adsorbate-free Ru(0001) against model SiOCH (methylated a-SiO₂, 2.8 Si-bound CH₃ and 1.4 OH per square nanometre), initial uptake of bis(ethylcyclopentadienyl)ruthenium after the inhibitor N,N-dimethylaniline (100 Pa; a full layer wherever it stays), at 10 Pa precursor by transition-state theory on r2SCAN+rVV10 (no better than guessing on published processes) (remark: this method missed its lab check on sticking probabilities; first steps on ideal surfaces, not a film's selectivity; one patch of a glass that a learned potential made; the limits are for a further step that takes 1 s or no time; the slab may have a lower form; this approach missed its lab check on selectivity; uptake on Ru(0001) is rough; uptake on SiOCH may be too high) => lower limit of log10 r_uptake(Ru(0001)) − log10 r_uptake(SiOCH) at 150 °C 7.6, upper bound of log_10(r_Ru(0001)/r_SiOCH), r = uptake rate, at 150 °C 11.5